Crystal; Space group; Theory; Result
tetragonal Ba1 H2 Pd1; P4/mbm; PBEsol; formation enthalpy -0.56 eV/atom
cubic Ca1 Cd1 Tl1 Y1; F-43m; PBEsol; square-wire resistivity ρ (w = 8 nm, T = 300 K, SOC included) 43.6 uOhm cm